At the r2SCAN meta-GGA level, a Ga atom (bonded to 4 O; 3.79 Å from the defect) at an O vacancy holding one H (charge -1; as H on metal; the missing O was bonded to 3 Ga; nearest metals Ga at 1.2 Å, Ga at 1.8 Å, Ga at 2.8 Å, Ga at 2.9 Å and Zn at 3.5 Å) in amorphous Ga-Zn oxide (Ga:Zn = 2:1) (remark: such values missed their lab check; a learned potential made the glass; metals trap two of the electrons) shows a C_Q (e²qQ/h) of ⁷¹Ga of -25.9 MHz and an electric-field-gradient (EFG) asymmetry η of 0.85. According to HSE06 on r2SCAN geometries, a Ga atom (bonded to 5 O; 2.90 Å from the defect) at an O vacancy holding two H (charge +2; as one H on metal and a hydroxyl; the missing O was bonded to 3 Ga; nearest metals Ga at 1.6 Å, Ga at 2.6 Å, Ga at 3.0 Å, Ga at 3.3 Å and Ga at 3.3 Å) in amorphous Ga-Zn oxide (Ga:Zn = 5:1) (remark: such values missed their lab check; a learned potential made the glass) has a C_Q (e²qQ/h) of ⁷¹Ga of -17.7 MHz.